First-principles data

Calculations on a (10-10) surface slab of Pd2AuCuSn4 (about 11 Å thick, with In for the outermost Sn) with GGA-PBEsol yield a vacuum work function of 4.08 eV.
Calculations on a Rh5Ge3(100) slab (No. 55) (13.5 Å film) with r²SCAN yield a γ_surf of 1.58 J m⁻².
With HSE, we obtain for a carbon substitutional on phosphorus (site 1 of 2) in La4SbP2Se (No. 10) (1 in 8) an average DOS within approximately ±0.4 eV of the Fermi level of 0.231 states/eV per atom.
Calculations on Na substituting for Nb (site 1 of 3) in BaNb7O9 (P4/mmm) (1 in 14) with GGA-PBEsol yield an average DOS within approximately ±0.4 eV of the Fermi level of 0.234 states/eV per atom.
Calculations on a neutral indium-site vacancy (site 1 of 3) in In5GaP4Sb2 (No. 21) (24-atom cell) with HSE yield a theoretical gap between the highest occupied and lowest unoccupied levels of 0.000 eV.
With GGA-PBEsol, we obtain for Pb6Te3Se2S (No. 25) a frequency of the highest optical mode at Γ in the computed cell of 177.2 1/cm.
With SCAN, we obtain for Cs2PdH4 (P42/mnm) an average electron effective mass of 1.15 mₑ.
Calculations on La2PTe (No. 59) with PET-OMAD-S (machine-learned potential) yield a formation energy from the elements of -1.48 eV per atom.